Calculated properties

formula & functional & remark & activation enthalpy at 298 K (one step) [kJ/mol] \\
\hline
gas-phase reaction Sr(OiPr)2 → SrH(OiPr) + Me2CO & PBE0-D3(BJ)//ωB97M-V & not checked against measurements; the saddle lies below the separated products & 124.9 \\